Computed values

Compound & Space group & Case & Method & Remark & Surface energy per unit area [J/m2] \\
\hline
monoclinic TiTe$_3$ & P2$_1$/m & (001) face & r2SCAN+rVV10 & - & 0.21 \\
C15 LaOs$_2$ & - & (331) face & DFT (r2SCAN) & - & 1.62 \\
cubic K$_2$LiAlF$_6$ & - & (111) face & DFT (r2SCAN) & may be polar & 1.06 \\
cubic CaCuBi & F-43m & (210) face & DFT (r2SCAN) & - & 0.83 \\